Formula	Symmetry	System	Functional	Remark	Result
Cu2ZnSiS2Se2	C2	Mn incorporated on the Cu sublattice, 1 out of 8	PBEsol	doubtful: the moment doesn't fit the electron count, so bands are partly filled on this k-mesh	M_tot per cell 4.111 Bohr magnetons; maximum local spin moment 3.466 Bohr magnetons
HfSi2C3(100) surface	Imm2	9.6 Å thick layer	HSE06	-	calculated minimum direct energy gap 1.809 eV
Sc2Pt4Zn3	C2/m	-	PBEsol	-	cell volume per atom 15.2 Å³ per atom
HfTi5V2N4	Pm	neutral N self-interstitial, relative to the pure elements, supercell of 36 atoms	PBEsol	-	defect formation energy -2.80 eV
B2 CoGa	-	Ta incorporated on the Co sublattice, 1 out of 16	r2SCAN	doubtful: the cells may be in different spin or electronic states, so their differences needn't come from the stated change	substitution energy E_sub 0.82 eV
Sr2PdCuAs4	Amm2	-	PET-OMAD-S (machine-learned potential)	without LO-TO splitting	highest-frequency Γ mode without LO–TO splitting 213 cm-1
MoVSn2S8	P3m1	-	rVV10	doubtful: the average over energy may be far from the value at the Fermi level itself, and can even change the other way	spin polarization P close to the Fermi level -5.78 %
YRhGe	Pnma	(110) surface, 7.2 Å film	HSE06	-	calculated energy band gap 0.00 eV